DFT results

## hexagonal sodium tin nitride (NaSnN) [P63mc]
r2SCAN+rVV10 results
electron DOS mass: 0.22 m_0
lightest principal electron mass: 0.22 m_0
heaviest principal electron mass: 0.24 m_0
energy separation to the next conduction band at the CBM: 1.49 eV
DOS effective mass md* for holes: 6.94 m_0
lowest hole effective mass in any crystal direction: 0.52 m_0

## tetragonal strontium tin sulfide (Sr4SnS5) [I4/m]
r2SCAN+rVV10 results
electron DOS mass: 4.49 m_0
lightest principal electron mass: 0.09 m_0
heaviest principal electron mass: 26.41 m_0
energy separation to the next conduction band at the CBM: 0.88 eV
DOS effective mass md* for holes: 3.46 m_0
lowest hole effective mass in any crystal direction: 0.13 m_0

## tetragonal thallium iron sulfide (TlFeS2) [I-4m2]
r2SCAN+rVV10 results
electron DOS mass: 1.78 m_0
lightest principal electron mass: 1.17 m_0
heaviest principal electron mass: 7.38 m_0
energy separation to the next conduction band at the CBM: 0.21 eV
DOS effective mass md* for holes: 2.81 m_0
lowest hole effective mass in any crystal direction: 0.76 m_0

## Ga5Sn2As7I2 [Imm2]
r2SCAN+rVV10 results
electron DOS mass: 0.12 m_0
lightest principal electron mass: 0.10 m_0
heaviest principal electron mass: 0.15 m_0
energy separation to the next conduction band at the CBM: 0.52 eV
DOS effective mass md* for holes: 0.93 m_0
lowest hole effective mass in any crystal direction: 0.25 m_0

## tetragonal CsSnBrCl2 [P4/mbm]
r2SCAN+rVV10 results
electron DOS mass: 0.42 m_0
lightest principal electron mass: 0.06 m_0
heaviest principal electron mass: 1.17 m_0
energy separation to the next conduction band at the CBM: 0.49 eV
DOS effective mass md* for holes: 0.13 m_0
lowest hole effective mass in any crystal direction: 0.08 m_0

## Mn4Se3S [Pmm2]
r2SCAN+rVV10 results
electron DOS mass: 2.24 m_0
lightest principal electron mass: 0.62 m_0
heaviest principal electron mass: 2.62 m_0
energy separation to the next conduction band at the CBM: 0.00 eV
DOS effective mass md* for holes: 0.63 m_0
lowest hole effective mass in any crystal direction: 0.32 m_0

## CdGe2O5 [P-1]
r2SCAN meta-GGA results
electron DOS mass: 0.27 m_0
lightest principal electron mass: 0.25 m_0
heaviest principal electron mass: 0.29 m_0
energy separation to the next conduction band at the CBM: 3.53 eV
DOS effective mass md* for holes: 7.14 m_0
lowest hole effective mass in any crystal direction: 2.86 m_0

## triclinic Mg5CdTe2O12 [P1]
r2SCAN meta-GGA results
electron DOS mass: 0.39 m_0
lightest principal electron mass: 0.38 m_0
heaviest principal electron mass: 0.42 m_0
energy separation to the next conduction band at the CBM: 1.90 eV
DOS effective mass md* for holes: 5.82 m_0
lowest hole effective mass in any crystal direction: 3.37 m_0

## LiYS2 [P-3m1]
r2SCAN meta-GGA results
electron DOS mass: 1.74 m_0
lightest principal electron mass: 0.51 m_0
heaviest principal electron mass: 1.63 m_0
energy separation to the next conduction band at the CBM: 3.59 eV
DOS effective mass md* for holes: 2.26 m_0
lowest hole effective mass in any crystal direction: 0.56 m_0

## SrMg2Sb2 [P-3m1]
r2SCAN+rVV10 results
electron DOS mass: 1.15 m_0
lightest principal electron mass: 0.24 m_0
heaviest principal electron mass: 1.45 m_0
energy separation to the next conduction band at the CBM: 1.86 eV
DOS effective mass md* for holes: 1.05 m_0
lowest hole effective mass in any crystal direction: 0.46 m_0

## tetragonal CrSBr [P42/mmc]
r2SCAN+rVV10 results
electron DOS mass: 0.36 m_0
lightest principal electron mass: 0.09 m_0
heaviest principal electron mass: 1.85 m_0
energy separation to the next conduction band at the CBM: 0.30 eV
DOS effective mass md* for holes: 1.18 m_0
lowest hole effective mass in any crystal direction: 0.37 m_0

## monoclinic Bi2IBr [C2/m]
r2SCAN+rVV10 results
electron DOS mass: 0.37 m_0
lightest principal electron mass: 0.11 m_0
heaviest principal electron mass: 2.10 m_0
energy separation to the next conduction band at the CBM: 0.81 eV
DOS effective mass md* for holes: 0.56 m_0
lowest hole effective mass in any crystal direction: 0.28 m_0

## rhombohedral silver tantalum oxide (AgTaO3) [R-3c]
r2SCAN+rVV10 results
electron DOS mass: 1.744 m_0
lightest principal electron mass: 0.46 m_0
heaviest principal electron mass: 0.51 m_0
energy separation to the next conduction band at the CBM: 2.00 eV
DOS effective mass md* for holes: 7.754 m_0
lowest hole effective mass in any crystal direction: 2.251 m_0

## rhombohedral scandium iodide (ScI3) [R-3]
r2SCAN+rVV10 results
electron DOS mass: 8.35 m_0
lightest principal electron mass: 2.22 m_0
heaviest principal electron mass: 7.04 m_0
energy separation to the next conduction band at the CBM: 0.09 eV
DOS effective mass md* for holes: 2.62 m_0
lowest hole effective mass in any crystal direction: 0.72 m_0

## monoclinic NaScAs2O7 [C2]
r2SCAN meta-GGA results
electron DOS mass: 0.57 m_0
lightest principal electron mass: 0.46 m_0
heaviest principal electron mass: 0.75 m_0
energy separation to the next conduction band at the CBM: 1.20 eV
DOS effective mass md* for holes: 6.24 m_0
lowest hole effective mass in any crystal direction: 3.18 m_0

## trigonal Mo2CCl2 [P-3m1]
r2SCAN+D4 results
electron DOS mass: 5.89 m_0
minimum CB to CB+1 separation ΔE_min around the CBM: 0.27 eV
lightest principal electron mass: 1.29 m_0
heaviest principal electron mass: 1.73 m_0
energy separation to the next conduction band at the CBM: 0.43 eV
DOS effective mass md* for holes: 3.49 m_0